Pd3Au4AgSn8 [P-3m1], neutral point defect Ag_{Au} (next to 1 Ag, 1 Pd and 6 Sn), calculated in a cell of 48 atoms; r2SCAN; mean outward shift of the defect site's first shell of neighbours: 0.009 Å; largest shift of a host atom: 0.031 Å
Ta2Si [I4/mcm], point defect Bi_{Si}, sublattice concentration 1/8; r2SCAN; substitution energy: 5.1 eV
LaRhNiP2 [P4/nmm]; PET-OMat-S (machine-learned potential) (remark: without LO-TO splitting); highest zone-center phonon frequency: 347 cm⁻¹
InNbO4 [P2/c]; LDA (remark: doubtful: it includes the strain energy of another functional's geometry); formation energy: -2.6 eV per atom